Computed values

According to r2SCAN, a Zn atom (neighbours O at 1.93, 1.94 and 1.97 Å; H at 1.67 Å; nearest metal Zn at 2.72 Å; 1.67 Å from the defect) at an O vacancy holding two H (charge 0; as two H on metals; the missing O was bonded to 3 In; nearest metals In at 1.9 Å, In at 2.3 Å, In at 2.4 Å, Zn at 3.2 Å and Zn at 3.3 Å) in amorphous In-Zn mixed oxide with a molar In-to-Zn ratio of 1:1 (remark: such values missed their lab check; a learned potential made the glass; includes a lasting rearrangement of the glass) has a quadrupole coupling C_Q of ⁶⁷Zn of -10.1 MHz and a field-gradient asymmetry η of 0.60.
At the HSE06 level, interstitial Pt in Cu2O (space group Pn-3m) (remark: the guest may have taken a host atom's site; this charge state isn't settled) shows a distance from the Pt atom to its nearest neighbour, O (charge +1) of 2.01 Å.